First-principles data

When trigonal Te (P3₁21, No. 152) is calculated with GGA-PBE, the bulk modulus B_0 is 21 GPa. In experiments on it, the bulk modulus is 23 GPa (measurement temperature between 1 and 300 K).